Simulation summary

Crystal & Space group & System & Functional & Remark & Result \\
\hline
α-cristobalite SiO2(101) with 2.4 OSiMe3 and 2.4 OH per nm² & - & C atom (in a molecule with no bond to the surface; bonded to 2 O and C) of intact adsorbed EtCOOH, coverage 0.61 per nm² & r2SCAN on r2SCAN+rVV10 geometries & one of several forms of this termination; at best metastable, as a reacted form is lower; less sure, as electrons probably drifted into a level that the hole pulls down & q$_{Bader}$(C) with the core hole (hole charge included) 0.50 e; increase in the adsorbate's Bader electron population with the core hole (an overestimate of the charge transfer) 0.12 \\
nickel monosilicide & Pnma & carbon interstitial, most stable site, C next to 3 Si and 3 Ni & r2SCAN & - & QTAIM atomic charge q(C) -2.00 e; C Bader volume 11.1 Å3 \\
hydroxyl-terminated hexagonal La$_2$O$_3$(0001) with a surface OH density of 10.0 nm⁻² & - & C atom (in C9H24HfN3; bonded to 3 H and C; one of 3 alike) of the adsorbed product of the step O-H* + Hf(NEtMe)4 → O-Hf(NEtMe)3* + HNEtMe, coverage 0.83 per nm² & r2SCAN on r2SCAN+rVV10 geometries & one of several forms of this termination; the surface is metastable, as it has a lower form; the product may have lower forms; a little less sure, as it converged slowly & q$_{Bader}$(C) with the core hole (hole charge included) -1.07 e; increase in the adsorbate's Bader electron population with the core hole (an overestimate of the charge transfer) 0.13 \\
bare Ge(100), with buckled dimers (p(2×2)) & - & C atom (in C6H18N3Zr; bonded to 3 H and N; C-N 1.45 Å; one of 5 alike) of the adsorbed product of the step Zr(NMe2)4 → Zr(NMe2)3* + NMe2*, coverage 0.78 per nm² & r2SCAN on r2SCAN+rVV10 geometries & the product may have lower forms & Q$_{Bader}$ of C (ground state) 0.43 e; q$_{Bader}$(C) with the core hole (hole charge included) -0.72 e; increase in the adsorbate's Bader electron population with the core hole (an overestimate of the charge transfer) 0.29; difference between the highest and lowest initial-state C 1s shifts of like atoms 0.22 eV \\